Calculated properties

Compound & Space group & Case & Theory & Remark & Result \\
\hline
CsRbCdNiF$_6$ & F$\bar{4}$3m, #216 & spins alternating (111) planes & DFT-r2SCAN & - & maximum site-projected spin moment 1.757 μB; relative energy E$_{rel}$ (FM-initialized state taken as zero) -3.75 meV per Ni atom \\
Ag$_2$FeCuP$_2$O$_8$ & P$\bar{4}$, #81 & +3% uniaxial strain along [001], other dimensions held & revPBE0 & doubtful: it relaxed to a cell whose proportions differ from the given one's by over 8% & maximum site-projected spin moment 3.562 μB; total energy per atom referenced to zero strain 1.972 meV/atom; uniaxial tensile stress (negative in compression) 1.468 GPa \\